Calculated properties

At the r2SCAN+rVV10//rev-vdW-DF2 level, Pt(cyclo[C(CH2)CHCHCHCH]) adsorbed on Si-terminated PtSi(011) (axes b < a < c) (remark: the same calculation in rev-vdW-DF2 missed its lab check) shows a formation energy (against Pt(s), CH4(g) and H2(g)) of 5.52 eV.
According to HSE06//r2SCAN+rVV10, the reaction NH2(surface) + HF(g) → F(surface) + NH3(g) on GaN(0001) with every outermost Ga singly capped (NH$_{2}$:NH$_{3}$ = 3:1), following NH$_{2}$ → F ligand exchange at 5.7 nm⁻² (in-plane supercell area: 1.05 nm2) (remark: not checked against measurements; the polar slab has an unscreened field) has a mean reaction energy (from zero up to this coverage) of -1.08 eV and a mean reaction energy (from 2.9 per nm² up to this coverage) of -0.95 eV.
According to r2SCAN-D4//ωB97X-D3(BJ), the gas-phase DI process e⁻ + Co(CO)$_{2}$(NO) → 2e⁻ + Co(CO)$_{2}$⁺ + NO (remark: not checked against measurements) has a thermochemical threshold energy at 0 K of 9.78 eV.
At the HSE06 level, W on Ga's site in InGaZnO4 (P2/m) (with its cations ordered, net spin 0 μB at charge +3 and 1 μB at charge +2) (remark: such energies were too low in their lab check) shows a vertical photoionization energy (electron release from charge +2) of 1.84 eV and a vertical emission energy if radiative (hole capture at charge +2) of 1.18 eV.
According to PBEsol, the (012) twin interface in monoclinic HfO$_{2}$ (remark: not checked against measurements; a lower structure may exist; the cut leaves faces that lie above the crystal's plain ones; may depend on the cell's size; the boundary is a wide layer) has a work of separation of 2.37 J/m².
At the HSE06 level, an interstitial O2 molecule in amorphous In-Ga-Zn oxide (In:Ga:Zn = 1:1:2) (at a site beside a void where it rests at charge 0 as a triplet O2 molecule, with O bonded to no metal, and O bonded to no metal) (remark: a learned potential made the glass; not checked against measurements, and a related check on crystals missed; one site in one model) shows an effective correlation energy U of 0.02 eV.
At the r2SCAN+rVV10 level, the reaction pyrrole → C4H4N* + H* (by C-H scission) on bare (110) face of tungsten (1.13 nm² periodic slab model) (remark: not checked against measurements) shows a reaction energy (from the separated reactants to the adsorbed products) of -3.11 eV.
At the HSE06//r2SCAN+rVV10 level, the removal of one surface atom as GeF4(g) on Ge(100)-p(2×2) + 9.4 F/nm², adsorbed on the bare buckled-dimer surface (in-plane supercell area: 1.28 nm2) (remark: not checked against measurements; a rebuilt layer, which a real surface needn't reach; an upper bound) shows a removal energy (at the easiest site found, with any ligands taken from the surface) of 1.71 eV.
According to ωB97M-V//PBE0-D3(BJ), the gas-phase reaction ZnMe(OEt) → ZnMe + OEt (remark: not checked against measurements; unsure, as CCSD(T) disagrees) has a bond dissociation enthalpy at 298 K of 358.9 kJ/mol, a Gibbs energy of reaction at 298 K and 1 bar of 313 kJ/mol, a Gibbs energy of reaction at 500 K and 1 bar of 280 kJ/mol and a Gibbs energy of reaction at 700 K and 1 bar of 246 kJ/mol.
According to PBE0-D3(BJ) on r2SCAN+rVV10 geometries, one H2 molecule in non-crystalline Si$_{4}$O$_{5}$N$_{2}$ (lowest-energy site in one cell, centered 3.17 Å from the nearest atom of the pristine glass, shortest contact H–O 2.89 Å) (remark: not checked against measurements; a learned potential made the glass) has a solution energy (from the free gas, negative if bound) of -0.17 eV.
At the harmonic transition-state theory on RPBE//rev-vdW-DF2 level, the reaction C2H2* → 2 CH* on Mo(110) shows a log10 of the forward rate constant in s⁻¹ (200 °C) of 2.5, a log10 of the forward rate constant in s⁻¹ (300 °C) of 4.4, a log10 of the forward rate constant in s⁻¹ (400 °C) of 5.8, a log10 of the backward rate constant in s⁻¹ (300 °C, per site at unit coverages) of 2.8 and a log10 of the reaction probability per collision from the gas (300 °C) of 0.0.
At the PBE0-D3(BJ)//ωB97X-D3(BJ) level, the gas-phase dissociation MoO2(Me-amd) → MoO2 + Me-amd (Me-amd: N,N'-dimethylacetamidinato) (remark: not checked against measurements) shows a bond dissociation energy at 0 K of 5.02 eV.
At the HSE06 on r2SCAN geometries level, an O atom (of a hydroxyl; neighbours Ga at 1.86 Å (which has 4 O), Zn at 1.99 Å (4 O); H at 0.984 Å; 0.98 Å from the defect) at interstitial H (charge -1; as a hydroxyl; nearest metals Ga at 2.4 Å, Zn at 2.5 Å, Zn at 2.5 Å, Ga at 2.8 Å and In at 3.0 Å) in amorphous indium gallium zinc oxide with an atomic ratio of In:Ga:Zn = 1:4:1 (remark: such values missed their lab check; a learned potential made the glass; it may ionize in a larger cell; metals trap two of the electrons, and in HSE06 such forms are almost never as stable as charge +1) shows a quadrupole coupling C_Q of ¹⁷O of 6.84 MHz and a field-gradient asymmetry η of 0.63.
According to r²SCAN, P impurity at the Sigma 11 (113) symmetric tilt boundary about [1$\bar{1}$0] in fcc Ir (substitutional at the most compressed Ir site, one solute per 0.86 nm²) (remark: this method missed its lab check) has a segregation energy from a substitutional site in bulk Ir (negative if bound) of -0.07 eV.
According to HSE06 + Boltzmann transport with a constant relaxation time, Au$_{4}$Ca$_{5}$ (P2$_{1}$/c) (geometry optimized at the r²SCAN level, axis convention c < a < b) (remark: the same calculation in r2SCAN missed its lab check on Hall coefficients for a constant mean free path) has an ordinary weak-field Hall coefficient at 295 K (negative if electron-like) (averaged over directions) of -2.43 ×10⁻¹⁰ m³/C.
At the r2SCAN+rVV10 level, nitrogen substituted for oxygen at the head-to-tail 90° domain wall on the (011) plane of HfO$_{2}$ (space group Pca2_1) (a twin that exchanges b and c, by the operation (a,c,b), charge -1, defect at (0.25, 0.75, 0.25) of the non-polar parent's cell, O site 3-fold in one domain and 4-fold in the other, one defect per 74 Å² of wall, wall moving with oxygen staying in its cation tetrahedron) (remark: not checked against measurements) shows a barrier for the same area of wall without the defect of 0.069 eV.
According to HSE06 on r2SCAN geometries, a Zn atom (bonded to 4 O; 2.40 Å from the defect) at an O vacancy (charge 0; the missing O was bonded to 1 In and 3 Zn; nearest metals In at 1.5 Å, Zn at 1.7 Å, Zn at 2.4 Å, Zn at 2.4 Å and In at 3.4 Å) in amorphous In-Zn-O with In:Zn = 1:1 (remark: such values missed their lab check; a learned potential made the glass) has a quadrupole coupling C_Q of ⁶⁷Zn of -16.1 MHz.
According to PBEsol, the (21$\bar{3}$3) twin boundary of hexagonal close-packed Os (remark: the same calculation in r2SCAN missed its lab check) has a grain boundary energy of 2.496 J/m².
According to PBEsol on HSE06 geometries, the antimony–silicon complex (Sb$_{Si}$–Si$_{i}$) in diamond cubic elemental silicon (Fd$\bar{3}$m) (charge 0, spin 1/2, about Cs symmetry, nucleus: Si with 4 Si at 2.32 to 2.37 Å, 5.08 Å from the atom with the most spin, mean of 2 alike) has a net spin on the atom (in its Voronoi cell) of 0.026 electrons.
At the r2SCAN-D4//ωB97X-D3(BJ) level, gaseous Nb(OEt) (name: ethoxoniobium) (remark: the triplet is spin-contaminated, so the true gap may differ much) shows an electronic energy of the triplet relative to the quintet of 0.64 eV.
At the HISS level, a regular Si-O bond near the interface of HfO2/SiO2 on Si(001) (1.7 Å into the amorphous SiO2 from interface 1, the upper (001) face of Si against SiO2, total charge 0, reaction: among the atoms of Si-O + H2, a step that breaks Hf-H and H-H and forms O-H and Si-H) (remark: one path at one site in one model; not checked against measurements) shows a reaction energy (final less initial state) of 2.02 eV.
At the DD-PBE0 on HSE06 geometries level, silicon-site zinc (Zn$_{Si}$) in low quartz (silicon(IV) oxide) (charge -1, spin 1/2, about C2 symmetry, nucleus: Zn with 4 O at 1.84 to 1.86 Å, part of the defect, 1.84 Å from the atom with the most spin) (remark: the isotropic part lacks core polarization) shows an isotropic ⁶⁷Zn hyperfine coupling a of -86.7 MHz and an axial ⁶⁷Zn hyperfine coupling b (A∥ = a + 2b) of -18.6 MHz.
According to HSE06 on r2SCAN+rVV10 geometries, N-substituted t-phase Hf$_{0.5}$Zr$_{0.5}$O$_{2}$ (space group P42/nmc), 6.25% of anion sites N, 3.12% of O sites vacant for charge compensation (zero external stress, random alloy modelled by one Hf$_{16}$Zr$_{16}$O$_{58}$N$_{4}$ SQS) (remark: not checked against measurements) has a theoretical band gap (counting any defect levels) of 4.96 eV.
At the LAK on r2SCAN+rVV10 geometries level, W-site-doped 2H-WSe$_{2}$ (P63/mmc) with an atomic ratio Re/(W + Re) of 4.17% (6.7×10²⁰ cm⁻³) (bulk layered crystal, periodic array of neutral dopants, at the undoped r2SCAN+rVV10 lattice, site symmetry mm2, no spin-orbit coupling) (remark: not checked against measurements; another form is close in energy, and other methods may prefer it) shows a theoretical mean energy of the majority-spin impurity band in the gap (above the valence band edge) of 0.75 eV, a theoretical bottom of the majority-spin impurity band in the gap (above the valence band edge) of 0.55 eV, a theoretical top of the majority-spin impurity band in the gap (above the valence band edge) of 0.84 eV, a filling of the majority-spin impurity band in the gap of 100 %, a share on Re of the majority-spin impurity band in the gap of 31 % and a share on Re's neighbors of the majority-spin impurity band in the gap of 14 %.
At the B2GP-PLYP-D3(BJ)//ωB97X-D3(BJ) level, gaseous WI3 (name: tungsten triiodide) (remark: not checked against measurements; a ground state's spin is unsure) shows an adiabatic ionization energy of 7.40 eV.
According to harmonic transition-state theory on RPBE//rev-vdW-DF2, CH$_{3}$N(CH$_{3}$)CH$_{2}$CHNCH$_{3}$(a) → CH$_{3}$N(CH$_{3}$)CH$_{2}$CNCH$_{3}$(a) + H(a) on the Si-terminated (111) face of CoSi$_{2}$ has a log10 of the forward rate constant in s⁻¹ (200 °C) of 9.4, a log10 of the forward rate constant in s⁻¹ (300 °C) of 10.0, a log10 of the forward rate constant in s⁻¹ (400 °C) of 10.5, a log10 of the backward rate constant in s⁻¹ (300 °C, per site at unit coverages) of 7.5 and a log10 of the reaction probability per collision from the gas (300 °C) of -7.5.
At the scalar-relativistic r2SCAN level, a neutral Ar atom interacting with a neutral Pt atom in vacuum (lowest state identified, spin-unrestricted SCF) shows a net number of unpaired spins (2.2 Å apart) of 0.00, a net number of unpaired spins (2.4 Å apart) of 2, a net number of unpaired spins (2.6 Å apart) of 2 and a net number of unpaired spins (2.8 Å apart) of 2.
At the rev-vdW-DF2 level, an ordered monolayer of the carboxylic acid C9H18O2 (R-COOH → RCOO* + ½ H2, R = octyl) on Ta(110) (clean surface) (remark: this kind of calculation missed its lab check; at one density or more, a carboxylate has bent over, and binds through its carbon too) shows a packing density with the lowest energy per molecule (out of 3.72, 4.35 and 5.21) of 3.72 molecules/nm².
According to rev-vdW-DF2, Ta$_{2}$P (Pnnm) (remark: not checked against measurements) has a harmonic enthalpy of formation at 298 K (from solid Ta and black phosphorus) of -0.745 eV/atom.
At the HSEsol level, the magnesium–oxygen complex (Mg$_{Al}$–O$_{N}$) in 2H-aluminium nitride (lowest-energy configuration for each charge state) (remark: not checked against measurements) shows a transition level above valence band (+1/0) of 0.07 eV, a pressure coefficient of the transition level's height above the valence band (+1/0) of -4 meV/GPa and a pressure coefficient of the transition level's depth below the conduction band (+1/0) of 47 meV/GPa.
According to HSE06, a nitrogen interstitial (N$_{i}$) in alpha-aluminium oxide (R$\bar{3}$c) (charge +1, spin 1, about C1 symmetry, nucleus: N with 1 O at 1.26 Å and 2 Al at 1.90 to 2.15 Å, part of the defect and with the most spin) (remark: a lower, rearranged state exists; the ground state is unsure) has a net p spin on the atom (in its PAW sphere) of 0.826 electrons.
According to ωB97M-V//PBE0-D3(BJ), the gas-phase reaction NbI5 → NbI4 + I (remark: not checked against measurements; unsure, as CCSD(T) disagrees) has a reaction enthalpy at 298 K of 93.7 kJ/mol.